Calculated properties

With r2SCAN+rVV10, we obtain for a shorted capacitor of wurtzite GaN (0001) between V(110) electrodes (8 cation planes thick, bcc V strained to fit the film, single domain, planes counted from the interface that the polarization points away from) (remark: not checked against measurements; an interface reacted) a layer-resolved density of states at EF for cation layer 1 of 0.075 per eV per cation, a layer-resolved density of states at EF for cation layer 2 of 0.0053 per eV per cation, a layer-resolved density of states at EF for cation layer 3 of 0.00081 per eV per cation, a layer-resolved density of states at EF for cation layer 4 of 0.00030 per eV per cation, a layer-resolved density of states at EF for cation layer 5 of 0.00088 per eV per cation and a layer-resolved density of states at EF for cation layer 6 of 0.0065 per eV per cation. With r2SCAN+rVV10, we obtain for a ferroelectric o-phase (Pca21) ZrO2 (001) layer between two grounded Ti-terminated TiN (111) contacts (8 cation planes thick, rock-salt TiN strained to fit the film, abrupt single-domain model, polarization counted from cubic fluorite, with 1/2 N added for each outermost cation at its top interface, polarized toward the top interface, planes counted from the interface that the polarization points away from) (remark: not checked against measurements) a layer-resolved density of states at EF for cation layer 1 of 0.25 per eV per cation, a layer-resolved density of states at EF for cation layer 2 of 0.018 per eV per cation, a layer-resolved density of states at EF for cation layer 3 of 0.0023 per eV per cation, a layer-resolved density of states at EF for cation layer 4 of 0.00036 per eV per cation, a layer-resolved density of states at EF for cation layer 5 of 0.00078 per eV per cation and a layer-resolved density of states at EF for cation layer 6 of 0.011 per eV per cation. With r2SCAN+rVV10, we obtain for an MFM capacitor at 0 V (ferroelectric: Pca21 Hf0.5Zr0.5O2 (111), both electrodes: Pt (111)) (6 cation planes thick, ordered alloy, fcc Pt strained to fit the film, abrupt single-domain model, polarization counted from cubic fluorite, with 1 O removed for each outermost cation at its top interface, polarized away from the top interface, planes counted from the interface that the polarization points away from) (remark: not checked against measurements) a layer-resolved density of states at EF for cation layer 1 of 0.11 per eV per cation, a layer-resolved density of states at EF for cation layer 2 of 0.0032 per eV per cation, a layer-resolved density of states at EF for cation layer 3 of 0.00015 per eV per cation, a layer-resolved density of states at EF for cation layer 4 of 0.00016 per eV per cation, a layer-resolved density of states at EF for cation layer 5 of 0.0026 per eV per cation and a layer-resolved density of states at EF for cation layer 6 of 0.033 per eV per cation. With r2SCAN+rVV10, we obtain for the short-circuited Ru(0001)/Pca2_1-Hf0.5Zr0.5O2(111)/Ru(0001) heterostructure (6 cation planes thick, ordered alloy, hcp Ru strained to fit the film, abrupt single-domain model, polarization counted from cubic fluorite, polarized from bottom to top, with one added O atom just above cation plane 4 from the bottom (by its place in the cubic fluorite), one per 45 Å², neutral cell, planes counted from the interface that the polarization points away from) (remark: not checked against measurements; the added atom left the layer that it was put in) a layer-resolved density of states at EF for cation layer 1 of 0.080 per eV per cation, a layer-resolved density of states at EF for cation layer 2 of 0.0047 per eV per cation, a layer-resolved density of states at EF for cation layer 3 of 0.00021 per eV per cation, a layer-resolved density of states at EF for cation layer 4 of 0.00024 per eV per cation, a layer-resolved density of states at EF for cation layer 5 of 0.0033 per eV per cation and a layer-resolved density of states at EF for cation layer 6 of 0.078 per eV per cation.